rev-vdW-DF2 predicts that CH2NHCHC on Ni(111) has a shortest bond from adsorbate C to surface Ni of 1.84 Å, a C-C bond length within the adsorbate of 1.40 Å, a longest C-H bond length within the adsorbate of 1.10 Å, a longest C-N bond length within the adsorbate of 1.43 Å and a N-H bond length within the adsorbate of 1.02 Å.